{"compound": "lead(II) oxide", "space_group": "P63mc", "system": "ultrathin sheet, 2-layer-thick film", "method": "r2SCAN+rVV10", "cleavage energy E_cl [J m⁻²]": 0.32}